compound & symmetry & system & expt. & theory & remark & result \\
\hline
stannite Cu2HgGeS4 & I-42m & - & a = 5.487, c = 10.543 Å (stannite, 300 K) & r²SCAN & - & unit-cell parameter a 5.509 Å; cell length c 10.49 Å \\
Sn2ScLa9 & No. 123 & In_Sn center, 1 out of 4 & - & r²SCAN & - & unit-cell parameter a 5.066 Å; cell length c 15.37 Å; average nearest-neighbor distance at the 12-coordinate dopant site 3.603 Å; relative variation of the volume per atom 0.290 % \\
Zn4Cu2Y3(001) surface & No. 12 & thickness t = 15.1 Å & - & HSE & doubtful: it includes the strain energy of another functional's geometry & surface formation energy 1.00 J m-2 \\
α-Pt2Si & - & - & - & HSE & - & B_0 231 GPa \\
Al2Au2Sr & - & (100) thin film, approximately 9 Å thick, indexed in the ordered unit cell, with Ga on the outermost Al sites & - & GGA-PBEsol & - & vacuum work function 3.75 eV \\
Rh5Ti4Sc(110) surface & No. 123 & thickness t = 8.4 Å & - & r²SCAN & - & surface formation energy 1.85 J m-2 \\
GaV2Ti2S8(110) surface & No. 44 & thickness t = 4.8 Å & - & HISS & - & magnetic moment 0.38 Bohr magnetons per atom \\
IrCoPbO6 & P312 & neutral Co interstitial, 27-atom cell & - & HSE & - & spin polarization ratio near the Fermi energy -12.22 %; total magnetization of the cell 5.001 μ_B; largest local magnetic moment (spin contribution) 0.832 μ_B \\
Pd2Au7 & P-31m & Ni substituting for Au (next to 6 Au and 6 Pd), 1 in 21 & - & r²SCAN & - & unit-cell parameter a 4.986 Å; cell length c 6.968 Å; average nearest-neighbor distance at the 12-coordinate dopant site 2.807 Å; relative variation of the volume per atom -1.347 % \\
BiCa2AsO6 & No. 36 & Zr_Bi center, 1 out of 4 & - & HSE & - & unit-cell parameter a 8.937 Å; b 11.66 Å; cell length c 5.547 Å; average nearest-neighbor distance at the 4-coordinate dopant site 2.065 Å; relative variation of the volume per atom -3.086 % \\
Ba4Sr3MgSi4 & Pm & - & - & r²SCAN & - & S-wave velocity of the polycrystalline material 2.062 km s⁻¹; θ_D from the mean sound velocity 210.6 K \\
IrRb4O4(100) surface & No. 87 & thickness t = 8.2 Å & - & r2SCAN+D3(BJ)-ATM & not the ground state & largest local magnetic moment (spin contribution) 1.329 μ_B \\